Computed values

monoclinic MgGeZn2O4 (space group Pm, monoclinic) by MACE-MPA-0 (machine-learned potential) → enthalpy of formation -1.68 eV per atom
tetragonal ZrRuCoSi2 (space group I-4m2, tetragonal) by PET-OMat-S (machine-learned potential) → enthalpy of formation -0.77 eV per atom